Calculated properties

We ran HSE06 on substitutional S on the O site (SO) in monoclinic HfO₂ (charge +3, spin 1/2, on the O site with 3 Hf at a mean 2.08 Å, about C1 symmetry, nucleus: S with 2 O at 1.70 to 1.98 Å and 3 Hf at 2.49 to 2.84 Å, part of the defect and with the most spin) (remark: this charge is never the stable one; the isotropic part lacks core polarization) and found that its ³³S Fermi contact hyperfine coupling is 225 MHz and its ³³S axial hyperfine coupling constant b (where A∥ = a + 2b) is 52.1 MHz.
We ran DD-PBE0 on HSE06 geometries on substitutional S on the N site (SN) in β-Si₃N₄ (P6₃/m, hexagonal) (charge -2, spin 1/2, on the N site with 3 Si at a mean 1.74 Å, about C1 symmetry, nucleus: S with 2 Si at 2.21 to 2.22 Å, part of the defect, 2.21 Å from the atom with the most spin) (remark: this charge is never the stable one; the isotropic part lacks core polarization) and found that its ³³S Fermi contact hyperfine coupling is 3.81 MHz and its ³³S axial hyperfine coupling constant b (where A∥ = a + 2b) is 14.4 MHz.
We ran DD-PBE0 on HSE06 geometries on substitutional S on the O site (SO) in InGaZnO₄ (P2/m, monoclinic) (Ga and Zn ordered in rows, charge +1, spin 1/2, on the O site with 2 Ga and 2 Zn at a mean 2.03 Å, about Cs symmetry, nucleus: S with 2 Ga at 2.25 Å and 2 Zn at 2.27 to 2.46 Å, part of the defect and with the most spin) (remark: this charge is never the stable one; the isotropic part lacks core polarization) and found that its ³³S Fermi contact hyperfine coupling is 29.3 MHz and its ³³S axial hyperfine coupling constant b (where A∥ = a + 2b) is 63.1 MHz.
When substitutional S on the O site (SO) in bixbyite In₂O₃ (charge +3, spin 1/2, about C1 symmetry, nucleus: S with 1 O at 1.59 Å and 3 In at 2.51 to 2.63 Å, part of the defect and with the most spin) is calculated with DD-PBE0 on HSE06 geometries (remark: this charge is never the stable one; the isotropic part lacks core polarization), the ³³S Fermi contact hyperfine coupling is 21.4 MHz and the ³³S axial hyperfine coupling constant b (where A∥ = a + 2b) is 52.5 MHz.